substitutional Al on an Zn site with added H near the amorphous HfO2/amorphous InGaZn4O7 interface, d_int = 6.8 Å (in a-InGaZn4O7, from interface #1) | r2SCAN meta-GGA (remark: one site in one model; not checked against measurements) | binding energy (positive if bound) relative to interstitial H 5.8 Å into the amorphous InGaZn4O7 (Fermi level at the VBM of amorphous InGaZn4O7) -0.10 eV | binding energy (positive if bound) relative to interstitial H 5.8 Å into the amorphous InGaZn4O7 (Fermi level at mid-gap of amorphous InGaZn4O7) -0.10 eV | binding energy (positive if bound) relative to interstitial H 5.8 Å into the amorphous InGaZn4O7 (Fermi level at the CBM of amorphous InGaZn4O7) -0.10 eV